Simulation summary

| crystal | system | method | remark | result |
|---|---|---|---|---|
| polar orthorhombic Pca21 phase of ZrO₂ in which yttrium replaces 6.25% of the cations, filling consecutive cation planes normal to c one at a time, and 1.56% of the oxygen atoms are removed for charge balance | stress-free, Zr30Y2O63 cell, uniform polarization reversal through the tetragonal structure | HSE06 on r2SCAN+rVV10 geometries | not checked against measurements | polarization switching barrier 20.6 meV per formula unit |
| Hf₀.₅Zr₀.₅O₂ (polar orthorhombic Pca2₁) doped with Al on 6.25% of the cation sublattice and charge-balanced by vacancies on 1.56% of O sites | (111) film at -1% biaxial strain, one quasi-random Hf15Zr15Al2O63 cell, uniform polarization reversal with oxygen crossing the cation planes, through Pbcm | DFT-LDA | not checked against measurements | polarization switching barrier 130.0 meV per formula unit; E_reversed − E_initial (dopants fixed in place) 9.4 meV per formula unit; c-axis spontaneous polarization, half the polarization change on switching 71.2 μC cm⁻² |
| cation-codoped polar orthorhombic ZrO₂ containing Sc (12.5% of cation sites) and Nb (12.5% of cation sites) | stress-free, one quasi-random Zr24Sc4Nb4O64 cell, uniform polarization reversal through the tetragonal structure | HSE06 on r2SCAN+rVV10 geometries | not checked against measurements | polarization switching barrier 35.9 meV per formula unit |
| wurtzite-type GaN with scandium substituted on 41.7% of the cation sites | (0001) film at +1% biaxial strain, one quasi-random Ga28Sc20N48 cell, uniform polarization reversal through the layered hexagonal structure | GGA-PBEsol | not checked against measurements | polarization switching barrier 187.4 meV per formula unit; E_reversed − E_initial (dopants fixed in place) -1.3 meV per formula unit |
| wurtzite-type Al₀.₇₅Sc₀.₂₅N with lanthanum substituted on 12.5% of the cation sites | stress-free, one quasi-random Al30Sc12La6N48 cell, lowest unconstrained path found for polarization reversal in 48 formula units | r2SCAN+rVV10 | not checked against measurements | polarization switching barrier 42.9 meV per formula unit |
| polar orthorhombic (Pca21) ZrO2 with Co on 6.25% of the cation sites and compensating vacancies on 3.12% of the O sites | stress-free, one quasi-random Zr30Co2O62 cell, lowest unconstrained path found for polarization reversal in 32 formula units | r2SCAN+rVV10 | not checked against measurements; its saddle is one of uniform reversal | polarization switching barrier 20.1 meV per formula unit |
| wurtzite AlN co-doped with Ca (16.7% of cation sites) and Ta (8.33% of cation sites) | stress-free, one quasi-random Al36Ca8Ta4N48 cell, uniform polarization reversal through the layered hexagonal structure | r²SCAN | not checked against measurements | polarization switching barrier 215.8 meV per formula unit; E_reversed − E_initial (dopants fixed in place) 19.7 meV per formula unit; c-axis spontaneous polarization, half the polarization change on switching 122.4 μC cm⁻² |
| wurtzite-type GaN with boron substituted on 4.17% of the cation sites | (0001) film at -3% biaxial strain, one quasi-random Ga46B2N48 cell, lowest unconstrained path found for polarization reversal in 48 formula units | GGA-PBEsol | not checked against measurements | polarization switching barrier 122.2 meV per formula unit |